First-principles data

tetragonal Nb2VMn3 (space group P4/mmm)
functional: DFT-PBEsol
remark: without LO-TO splitting
highest optical phonon frequency at Γ: 337 cm^-1

tetragonal WFe2Ni (space group P4/mmm)
functional: PET-OMat-S (machine-learned potential)
remark: without LO-TO splitting
highest optical phonon frequency at Γ: 270 cm^-1

tetragonal Ir2Ni4In2BC (space group I4/mmm)
functional: DFT-PBEsol
remark: without LO-TO splitting
highest optical phonon frequency at Γ: 860 cm^-1

rhombohedral Y2PtAl3 (space group R-3m)
functional: DFT-PBEsol
resistivity–mean free path product in the basal plane: 16.39 10⁻¹⁶ Ω m²
ρλ along the c-axis: 12.87 10⁻¹⁶ Ω m²
Poisson's ratio (Voigt–Reuss–Hill average): 0.257
vL (polycrystal): 5.309 km s⁻¹
vt (polycrystal): 3.037 km s⁻¹
Debye temperature from elastic constants: 377.0 K